- Ge2SeTe, sheet, +1.5% uniaxial strain along a shortest lattice vector: HSE12s electron band mass 0.10 mₑ